{"compound": "Ga2SiTe", "space_group": "No. 122", "method": "PBEsol+D3", "remark": "without LO-TO splitting", "highest-frequency Γ mode without LO–TO splitting [cm^-1]": 415}